Simulation summary

amorphous GeS2, one N2 molecule, at one cell's lowest site, centred 3.79 Å from the nearest atom of the undisturbed glass, closest contact N to S 3.41 Å by rev-vdW-DF2 on r²SCAN+rVV10 geometries (remark: not checked against measurements; a learned potential made the glass) => solution energy (relative to the free gas, negative if bound) -0.27 eV
excess Ga atom in non-crystalline W50Si20N30, relaxed from the largest voids, mean over sites by RPBE on r²SCAN geometries (remark: not checked against measurements; a learned potential made the glass; the glass settled further at some sites) => formation energy in the Ga-rich limit (bulk Ga reference) 0.81 eV
cubic ScAl [Pm-3m, cubic], Mg substitutional on Al (MgAl) by PBEsol on r²SCAN geometries (remark: not checked against measurements) => dissolution energy of Mg with elemental bulk Mg and Al as reference states 0.59 eV
NbB2 [P6/mmm], H trapped at a vacancy of Nb, H next to 1 B, including the vacancy's formation, H taken from H2 gas, removed Nb referred to the pure element by r²SCAN+rVV10 on rescaled r²SCAN geometries (remark: not checked against measurements; the real crystal is probably full of vacancies, unlike this ideal one) => solution energy without ZPE correction 2.73 eV, ZPE-corrected solution energy (ZPE from r2SCAN) 2.79 eV